First-principles data

DD-PBE0 on HSE06 geometries gives N on O's site next to Ta on Zr's site in monoclinic ZrO2 (P21/c) (charge +1, spin 1/2, on the O site with 3 Zr at a mean 2.09 Å, about C1 symmetry, nucleus: Ta with 6 O at 1.93 to 2.20 Å and 1 N at 2.03 Å, part of the defect, 2.03 Å from the atom with the most spin) (remark: this charge is never the stable one) a spin density integrated over the atom's Voronoi cell of -0.014 electrons. DD-PBE0 on HSE06 geometries predicts that the (Cu_i + Mg_Al) complex in sapphire (Al2O3) (charge -1, spin 1/2, about C3 symmetry, nucleus: Cu with 2 Al at 2.12 to 2.35 Å and 6 O at 2.14 to 2.18 Å, part of the defect, 2.12 Å from the atom with the most spin) (remark: this charge is never the stable one) has a spin density integrated over the atom's Voronoi cell of 0.225 electrons. PBEsol on HSE06 geometries predicts that interstitial vanadium (V, which isn't a vacancy) in zinc-blende SiGe (F-43m) (an ordered alloy, charge 0, spin 1/2, about C3v symmetry, nucleus: Si with 4 Ge at 2.39 to 2.48 Å and 1 V at 2.43 Å, 2.43 Å from the atom with the most spin, mean of 3 alike) (remark: the ground state is unsure) has a spin density integrated over the atom's Voronoi cell of 0.011 electrons. r2SCAN on HSE06 geometries gives B on C's site next to Be on C's site in C (Fd-3m) (charge 0, spin 1/2, about Cs symmetry, nucleus: C with 4 C at 1.50 to 1.55 Å, 1.5 Å from the atom with the most spin, mean of 2 alike) (remark: probably depends on the cell's size) a spin density integrated over the atom's Voronoi cell of 0.011 electrons. HSE06 hybrid DFT predicts that the (Sc_Hf + F_O) complex in o-HfO2 (Pca21) (charge -1, spin 1/2, on the O site with 3 Hf at a mean 2.10 Å, about C1 symmetry, nucleus: Hf with 6 O at 2.06 to 2.34 Å and 1 F at 2.32 Å, with the most spin) (remark: this charge is never the stable one; the electron may be partly the host's own) has a spin density integrated over the atom's Voronoi cell of 0.239 electrons, a local s-channel spin population (PAW-sphere projection) of 0.002 electrons, a p-projected spin magnetization within the atom's PAW sphere of 0.003 electrons and an integrated d spin density inside the atomic PAW sphere of 0.207 electrons. r2SCAN on HSE06 geometries gives Pt on Si's site next to interstitial Na in diamond cubic Si (Fd-3m) (charge 0, spin 1/2, about C1 symmetry, nucleus: Si with 3 Si at 2.28 to 2.50 Å, 1 Pt at 2.37 Å and 1 Na at 2.56 Å, 2.37 Å from the atom with the most spin) (remark: the ground state is unsure) a spin density integrated over the atom's Voronoi cell of 0.053 electrons. PBEsol on HSE06 geometries predicts that Pd_Si in 4H-SiC (4H polytype, charge +1, spin 1/2, on the hexagonal site of Si, about C3v symmetry, nucleus: Si with 4 C at 1.87 to 1.88 Å, 5.01 Å from the atom with the most spin, mean of 3 alike) has a spin density integrated over the atom's Voronoi cell of 0.017 electrons. DD-PBE0 on HSE06 geometries predicts that Cr on La's site in hexagonal La2O3 (P-3m1) (charge 0, spin 3/2, about Cs symmetry, nucleus: Cr with 4 O at 1.86 to 1.94 Å, part of the defect and with the most spin) has a spin density integrated over the atom's Voronoi cell of 2.782 electrons. r2SCAN on HSE06 geometries gives F on O's site next to Fe on Ga's site in beta-Ga2O3 (C2/m) (charge 0, spin 2, on the O site with 3 Ga at a mean 1.91 Å and the Ga site with 6 O at a mean 2.00 Å, about C1 symmetry, nucleus: O with 3 Ga at 1.84 to 2.03 Å and 1 Fe at 2.13 Å, 2.13 Å from the atom with the most spin) a spin density integrated over the atom's Voronoi cell of 0.048 electrons. PBEsol on HSE06 geometries gives Ir_Ga in wurtzite GaN (charge 0, spin 1, about Cs symmetry, nucleus: Ir with 4 N at 2.02 to 2.13 Å, part of the defect and with the most spin) a spin density integrated over the atom's Voronoi cell of 1.096 electrons. DD-PBE0 on HSE06 geometries gives Zn_Sn in rutile SnO2 (P42/mnm) (charge +1, spin 3/2, about Cs symmetry, nucleus: Sn with 6 O at 2.00 to 2.16 Å, 2.16 Å from the atom with the most spin, mean of 2 alike) (remark: a lower, rearranged state exists) a spin density integrated over the atom's Voronoi cell of -0.006 electrons. HSE06 hybrid DFT gives Zr on In's site next to a vacancy of In in bixbyite In2O3 (Ia-3) (charge -1, spin 1/2, on the In site with 6 O at a mean 2.18 Å and the In site with 6 O at a mean 2.19 Å, about C1 symmetry, nucleus: In with 6 O at 2.10 to 2.27 Å, 2.22 Å from the atom with the most spin) (remark: this charge is never the stable one) a spin density integrated over the atom's Voronoi cell of -0.006 electrons, a local s-channel spin population (PAW-sphere projection) of -0.003 electrons, a p-projected spin magnetization within the atom's PAW sphere of -0.006 electrons and an integrated d spin density inside the atomic PAW sphere of -0.001 electrons. r2SCAN on HSE06 geometries gives the (N_O + F_O) complex in cubic Y2O3 (charge +1, spin 1/2, about C1 symmetry, nucleus: Y with 4 O at 2.16 to 2.30 Å, 1 N at 2.31 Å and 1 F at 2.53 Å, 2.31 Å from the atom with the most spin) a spin density integrated over the atom's Voronoi cell of -0.006 electrons. r2SCAN on HSE06 geometries gives the (O_i + Mg_Si) complex in β-Si3N4 (charge -1, spin 1/2, about Cs symmetry, nucleus: Si with 4 N at 1.72 to 1.75 Å, 2.76 Å from the atom with the most spin) a spin density integrated over the atom's Voronoi cell of 0.000 electrons. DD-PBE0 on HSE06 geometries predicts that Au_Ga in zinc-blende GaP (F-43m) (charge -1, spin 1/2, about Cs symmetry, nucleus: Ga with 4 P at 2.35 to 2.38 Å, 5.87 Å from the atom with the most spin, mean of 2 alike) has a spin density integrated over the atom's Voronoi cell of 0.018 electrons. r2SCAN on HSE06 geometries predicts that the (Si_Al + Ge_Al) complex in 2H-AlN (charge -1, spin 1/2, about Cs symmetry, nucleus: Si with 4 N at 1.68 to 1.81 Å, part of the defect, 3.47 Å from the atom with the most spin) (remark: this charge is never the stable one) has a spin density integrated over the atom's Voronoi cell of 0.010 electrons.